[r²SCAN] LaY2Ni4Zn2 (C2/m), (20-1) surface, ending in Y over Ni: work function = 2.88 eV
[HSE06] monoclinic HfO2 (P21/c), Si on Hf's site: transition level above valence band (+1/0) = 0.70 eV, transition level below conduction band (+1/0) = 4.99 eV, transition level above valence band (0/-1) = 4.70 eV, transition level below conduction band (0/-1) = 0.98 eV